Q: What does transition-state theory on r2SCAN+rVV10 (no better than guessing on published processes) give for the initial uptake of WCl5 after the inhibitor aniline (100 Pa; a full layer wherever it stays) on bare TiN(100) versus amorphous SiO2 with 4.1 OH per nm² (precursor at 10 Pa) (remark: this method missed its lab check on sticking probabilities; first steps on ideal surfaces, not a film's selectivity; one patch of a glass that a learned potential made; the limits are for a further step that takes 1 s or no time; the slab has a lower form; this approach missed its lab check on selectivity; uptake on TiN(100) is rough)?
A: The lower-bound estimate of the decadic logarithm of the uptake-rate ratio of TiN(100) to SiO2 at 250 °C is -14.7, the lower-bound estimate of the decadic logarithm of the uptake-rate ratio of TiN(100) to SiO2 at 400 °C is -15.1, the lower-bound estimate of the decadic logarithm of the uptake-rate ratio of TiN(100) to SiO2 at 550 °C is -15.0, the upper-bound log10 uptake-rate ratio TiN(100)/SiO2 at 250 °C is 0.1, the upper-bound log10 uptake-rate ratio TiN(100)/SiO2 at 400 °C is 0.7 and the upper-bound log10 uptake-rate ratio TiN(100)/SiO2 at 550 °C is 1.2.